First-principles data

the reaction GeCl(NH2)2(g) → Ge(NH2)2(g) + Cl(g) was studied in r2SCAN-D4//ωB97X-D3(BJ) (remark: not checked against measurements), where its bond dissociation energy at 0 K equals 2.22 eV.
Within transition-state theory on optB88-vdW//r2SCAN+rVV10 (no better than guessing on published processes), the initial uptake of HfI4 after the inhibitor (dimethylamino)trimethylsilane (100 Pa; a layer with a one-molecule gap in each cell wherever it stays) on clean Cu(111) compared with amorphous HfO2 with an OH density of 6.7 nm⁻² (precursor at 10 Pa) (remark: r2SCAN+rVV10 missed its lab check on sticking probabilities; first steps on ideal surfaces, not a film's selectivity; one patch of a glass that a learned potential made; this approach missed its lab check on selectivity; uptake on Cu(111) may be too high; uptake on HfO2 is rough) is found to have a log10 of the uptake rate on Cu(111) over that on HfO2 (150 °C) of 0.1 and a log10 of the uptake rate on Cu(111) over that on HfO2 (250 °C) of 0.8.
breakdown of Mo(CH2CHCH2)3(CH2CHCH) already adsorbed on molybdenum (110) into Mo(CH2CHCH2)3* and CH2CHCH* was studied in rev-vdW-DF2 (remark: this method missed its lab check; the barrier may be far too high, as the path may not begin at the reactant's lowest pose; only an estimate, as no saddle converged), where its activation barrier from the adsorbed reactant equals 1.57 eV.
Within optB88-vdW//rev-vdW-DF2, the reaction CH2* → CH* + H* on Al-terminated Al3Ti(110) (remark: the same calculation in rev-vdW-DF2 missed its lab check) is found to have an activation barrier from the adsorbed reactant of 0.65 eV.
Within r2SCAN, an arsenic-on-gallium antisite (AsGa) in CuAu-I ordered In0.5Ga0.5As [P-4m2] (In and Ga in alternate (001) planes (the real alloy is mostly random), charge 0) (remark: such values missed their lab check; one k-point can split like atoms by about 0.3 eV) is found to have an initial-state As 3d binding-energy shift from the perfect crystal (one atom 0.0 Å from the defect's centre) of 1.20 eV, an initial-state As 3d binding-energy shift from the perfect crystal (mean over 2 atoms 2.6 Å from the defect's centre, the 3rd highest in value of 3 sorts there) of 0.02 eV, an initial-state As 3d binding-energy shift from the perfect crystal (one atom 2.6 Å from the defect's centre, the 2nd highest in value of 3 sorts there) of 0.19 eV and an initial-state As 3d binding-energy shift from the perfect crystal (one atom 2.6 Å from the defect's centre, the highest in value of 3 sorts there) of 0.26 eV.
Within r2SCAN+rVV10, lone Pb atom on a substrate-free pristine GaSe single layer (at the transition state for passing through) (remark: the top is a crossing of two electronic states) is found to have a distance from the sheet's mid-plane of 2.73 Å, a Bader charge of Pb of 0.37 e, a Hirshfeld moment of Pb of 0.57 μB, a net spin moment of 0 μB, a shortest Pb-Se distance of 2.54 Å and a shortest Pb-Ga distance of 2.71 Å.
A scandium-on-zinc substitution (ScZn) in ZnO (charge +1, no free-carrier scattering, 1e20 defects/cm³, averaged over directions) was studied in HSE06 (partly with r2SCAN force constants) + T-matrix and Boltzmann transport (remark: the same calculation in r2SCAN missed its lab check on dopants that give free carriers; the defect's scattering is probably a little low), where its lattice thermal conductivity at 300 K (free paths limited by boundaries to 20 nm) equals 10.2 W/(m K), its lattice thermal conductivity at 300 K (free paths limited by boundaries to 100 nm) equals 20.2 W/(m K) and its lattice thermal conductivity at 300 K (free paths limited by boundaries to 1000 nm) equals 34.2 W/(m K).
dissociative electron capture by gaseous MoBr(CO)2 to give Mo(CO)2 + Br⁻ was studied in CCSD(T)//ωB97X-D3(BJ) (remark: not checked against measurements; a ground state's spin is unsure), where its thermochemical threshold energy at 0 K equals 0.46 eV.
An In atom (neighbours O at 2.12, 2.14, 2.15, 2.18 and 2.18 Å; nearest metal In at 3.18 Å; 2.69 Å from the defect) at interstitial H (charge +1; as a hydroxyl; nearest metals In at 2.7 Å, In at 2.7 Å, In at 2.8 Å, In at 3.1 Å and In at 3.3 Å) in amorphous In2O3 was studied in r2SCAN (remark: such values missed their lab check, which had only other elements; a learned potential made the glass; includes a lasting rearrangement of the glass), where its quadrupole coupling C_Q of ¹¹⁵In equals 191 MHz and its field-gradient asymmetry η equals 0.32.
A free-standing 0.66 nm thick (100) film of CoSi [P213] (12 atomic layers, both faces Co/Si-terminated and cut 0.87 Å above the next Co/Si layer, with 5.2 H atoms/nm² adsorbed in an ordered layer on the top face, 300 K, current along the less conductive in-plane <100> axis) was studied in RPBE on rescaled r2SCAN geometries (remark: not checked against measurements; for the clean film: functionals differ widely on its moments; for the clean film: very sensitive to the Fermi level), where its ratio to the clean film's ballistic conductance (along the same crystal direction) equals 1.15.
Within HSE06, the oxygen–oxygen complex (OC–OC) in C [Fd-3m] (in its lowest form at each charge) (remark: the spin is unsure) is found to have a relaxation volume (charge 0) of 6.0 Å³, a slope of the formation energy with tensile biaxial strain in the (001) plane (charge 0, minimum over orientations) of -441 meV/%, a slope of the formation energy with tensile biaxial strain in the (001) plane (charge 0, maximum over orientations) of -42 meV/%, a slope of the formation energy with tensile strain under uniaxial stress along [110] (charge 0, minimum over orientations) of -272 meV/% and a slope of the formation energy with tensile strain under uniaxial stress along [110] (charge 0, maximum over orientations) of 130 meV/%.
the gas-phase protolysis Rh(CH2CHCH2)3 + N2H4 → Rh(CH2CHCH2)2(NH2NH) + CH3CHCH2 was studied in ωB97X-D3(BJ), where its activation entropy at 298 K and 1 bar (from separated reactants, singlet path) equals -179.6 J/(mol K) and its zero-point contribution to the activation enthalpy (from separated reactants, singlet path) equals -6.1 kJ/mol.
Within harmonic transition-state theory on rev-vdW-DF2, AlHF(a) → AlF(a) + H(a) on the Ir(111) facet (remark: this method missed its lab check on barriers; a bond is so stretched that an adsorbate may be little more than its pieces; no saddle was found on the path) is found to have a log10 of the forward rate constant in s⁻¹ (200 °C) of 12.0, a log10 of the forward rate constant in s⁻¹ (300 °C) of 12.3 and a log10 of the forward rate constant in s⁻¹ (400 °C) of 12.6.
Within optB88-vdW//rev-vdW-DF2, the elementary step SiH3F* → SiH3* + F* on the Si-terminated (011) surface of PtSi (axes b < a < c) (remark: the same calculation in rev-vdW-DF2 missed its lab check) is found to have an activation barrier from the adsorbed reactant of 0.62 eV and an energy of the transition state relative to the gas-phase reactant of 0.31 eV.
the transition state of the gas-phase reaction Ru(EtCp)(dmpd) + Si(NH2)4 → Ru(NHSi(NH2)3)(dmpd) + EtCpH (singlet path; second reactant: a molecular model of an amino group; surface modeled: silicon nitride; EtCpH: 1-ethylcyclopentadiene, dmpd: 2,4-dimethylpentadienyl) was studied in ωB97X-D3(BJ) (remark: another of the model's groups binds in the highest saddle, which may lie too low), where its H-C distance (forming bond) equals 1.31 Å and its H-C Mayer bond order (forming bond) equals 0.58.
Within r2SCAN+rVV10, substoichiometric polar Pca2_1 Hf0.75Zr0.25O2 with uncompensated oxygen vacancies occupying 1.56% of the O sublattice (stress-free, one quasi-random Hf24Zr8O63 cell) is found to have an effective coordination number of Hf of 6.7, a mean bond length of Hf of 2.131 Å, an effective coordination number of Zr of 6.4, a mean bond length of Zr of 2.144 Å, an effective coordination number of O of 3.4 and a mean bond length of O of 2.132 Å.
Within r2SCAN, InP (F-43m) with C on 3.7% of the P sites (7.3×10²⁰ cm⁻³) (periodic array of neutral dopants, at the undoped r2SCAN+rVV10 lattice, no spin-orbit coupling) (remark: not checked against measurements) is found to have a shift of the valence band edge on doping (aligned at the host's cores) of 0.049 eV, a spectral weight kept by the valence band edge of 99 %, a share of the valence band edge on C of 3.2 %, a shift of the conduction band edge on doping (aligned at the host's cores) of -0.097 eV, a spectral weight kept by the conduction band edge of 93 % and a share of the conduction band edge on C of 3.7 %.
Within PBEsol on r2SCAN+rVV10 geometries, a rutile-based superlattice of TiO2 and GeO2 layered parallel to the (100) plane (2 and 2 cation planes in turn, stress-free, space group Pmn21, the ideal rutile cell's axes) (remark: not checked against measurements) is found to have a mean Born effective charge of O along a of -2.46 e, a mean Born effective charge of O along b of -2.48 e and a mean Born effective charge of O along c of -3.03 e.
The reaction MoCl4* + H2 → MoHCl3* + HCl on amorphous HfO2 with 6.7 OH per nm², carrying the product of MoCl5 → MoCl4* + Cl* (1.19 nm² cell) was studied in r2SCAN+rVV10 (remark: one patch of a glass that a learned potential made), where its Bader charge of the reacting Mo atom at the transition state equals 2.15 e and its Bader charge of the reacting Cl atom at the transition state equals -0.57 e.
wurtzite Al0.75Sc0.25N with Si on 8.33% of the cation sites and C on 8.33% of the anion sites (stress-free, one quasi-random Al32Sc12Si4C4N44 cell) was studied in r2SCAN+rVV10, where its mean Bader charge of Al equals 2.49 e, its mean Bader charge of Si equals 3.03 e, its mean Bader charge of Sc equals 1.89 e, its mean Bader charge of N equals -2.33 e and its mean Bader charge of C equals -2.99 e.
TiN(111) with 1 ML NH on the next N sites and adsorbed SO2 (coverage 1.08 per nm², intact) was studied in rev-vdW-DF2 (remark: not checked against measurements; an idealized termination), where its adsorption energy (negative if bound) equals -0.69 eV.
Within scalar-relativistic r2SCAN, an isolated pair of neutral Se and Rb atoms (lowest electronic state found, the interaction energy over the bare nuclei's repulsion) (remark: not checked against measurements) is found to have a screening function (2.2 Å apart) of -3.18e-05 and a screening function (2.4 Å apart) of -0.000205.
Within PBEsol, zinc-doped Hf0.5Zr0.5O2 in the polar Pca2_1 phase, Zn on 3.12% of cation sites with compensating V_O on 1.56% of O sites ((001) film at +2% biaxial strain, one quasi-random Zr16Hf15ZnO63 cell) (remark: not checked against measurements) is found to have a lattice constant a of 5.341 Å, a lattice constant b of 5.133 Å and a lattice constant c of 5.010 Å.
SrHfO3 in the perovskite structure with 1 H_i and 1 Hf-site Sc per 8 f.u. (lowest arrangement found, stress-free, space group P1, pseudocubic axes a ≤ b ≤ c) was studied in LDA (remark: the same calculation in r2SCAN+rVV10 missed its lab check), where its soft-mode frequency along a equals 222 cm-1, its soft-mode frequency along b equals 241 cm-1, its soft-mode frequency along c equals 127 cm-1, its soft-mode share of the ionic permittivity along a equals 0.20, its soft-mode share of the ionic permittivity along b equals 0.13 and its soft-mode share of the ionic permittivity along c equals 0.09.
Within HSE06 ΔSCF on r2SCAN geometries, a hydroxyl's O at interstitial H (charge -1; with two electrons trapped on metals) in low-density amorphous structure of InGaZnO4 at 5.53 grams per cubic centimetre (remark: a learned potential made the glass; without the cell's charged background, about 0.2 eV higher per unit of positive charge; some sites may ionize in a larger cell; some sites aren't minima in HSE06; most sites include a lasting rearrangement of the glass; most sites are probably less stable than at charge +1) is found to have a core-level O 1s binding-energy shift (relative to its element's mean in the defect-free film, mean over 32 sites) of 1.02 eV, a core-level O 1s binding-energy shift (relative to its element's mean in the defect-free film, lowest of 32 sites) of -0.05 eV, a core-level O 1s binding-energy shift (relative to its element's mean in the defect-free film, highest of 32 sites) of 2.47 eV, a core-level O 1s binding-energy shift (relative to its element's mean in the defect-free film, mean over the 5 sites where it's bonded to 1 Ga and 1 Zn) of 1.33 eV, a core-level O 1s binding-energy shift (relative to its element's mean in the defect-free film, mean over the 3 sites where it's bonded to 2 In) of 0.45 eV and a core-level O 1s binding-energy shift (relative to its element's mean in the defect-free film, mean over the 3 sites where it's bonded to 3 In) of 0.60 eV.
Ti single atom + V_S(top) + V_S(bottom), nearest pair, in free-standing 1T-HfS2 monolayer was studied in r2SCAN+rVV10 (remark: this method missed its lab check; the highest hop lies on one face, not in the crossing), where its energy relative to the free atom (at the transition state for passing through) equals -2.69 eV, its energy relative to bulk Ti (at the transition state for passing through) equals 2.18 eV and its energy relative to an adatom on the pristine sheet (at the transition state for passing through) equals 1.40 eV.
Within harmonic transition-state theory on rev-vdW-DF2, the elementary step AlH3F* → AlH3* + F* at the Al/Ir-terminated (110) surface of IrAl (remark: this method missed its lab check on barriers; a bond is so stretched that an adsorbate may be little more than its pieces) is found to have a log10 of the backward rate constant in s⁻¹ (300 °C, per site at unit coverages) of 11.1.
Within HSE06 on r2SCAN geometries, an In atom (bonded to 5 O; 2.81 Å from the defect) at interstitial H (charge +1; as a hydroxyl; nearest metals In at 2.5 Å, In at 2.6 Å, In at 2.8 Å, In at 2.9 Å and In at 2.9 Å) in a-In-Ga-O (cation ratio In:Ga = 3:1) (remark: such values missed their lab check, which had only other elements; a learned potential made the glass) is found to have a quadrupole coupling C_Q of ¹¹⁵In of 174 MHz.
Mo on Ti's site in Pb2ZrTiO6 [R3m] was studied in r2SCAN with HSE06 band edges, where its zero phonon line (hole capture at charge +1) equals 2.36 eV, its relaxation energy (hole capture at charge +1) equals 0.90 eV, its mean phonon energy (hole capture at charge +1) equals 77 meV, its classical barrier to nonradiative capture (hole capture at charge +1) equals 0.59 eV and its emission width at 300 K (hole capture at charge +1) equals 0.65 eV.
SiCl2N(C(CH3)(NCH3))(CH3) adsorbed on Ni/Si-terminated NiSi(111) was studied in rev-vdW-DF2, where its N-Si bond length within the adsorbate equals 1.91 Å and its longest Si-Cl bond length within the adsorbate equals 2.13 Å.
Within ωB97X-D3(BJ), gaseous RuI2(CO)3⁻ (doublet, anion of: tricarbonyldiiodoruthenium) is found to have a Hirshfeld charge on the Ru atom of 0.17 e, a Hirshfeld charge on each I atom of -0.39 e, a least positive Hirshfeld charge on one carbonyl ligand of -0.14 e, a most positive Hirshfeld charge on one carbonyl ligand of -0.10 e, a Hirshfeld spin population on the Ru atom of 0.62 and a Hirshfeld spin population on each I atom of 0.06.
Within PBE0-D3(BJ)//ωB97X-D3(BJ), the gas-phase dissociative electron attachment e⁻ + ZnEt(OH) → ZnEt⁻ + OH (remark: not checked against measurements) is found to have a thermochemical threshold energy at 0 K of 3.45 eV.